Calculations on RbLiZn2O3 in P42/mnm, no. 136 with r2SCAN meta-GGA yield an rms atomic displacement of rubidium per Cartesian direction at 0 K of 0.048 angstrom, an rms atomic displacement of lithium per Cartesian direction at 0 K of 0.075 angstrom, an rms atomic displacement of zinc per Cartesian direction at 0 K of 0.042 angstrom and an rms atomic displacement of oxygen per Cartesian direction at 0 K of 0.058 angstrom.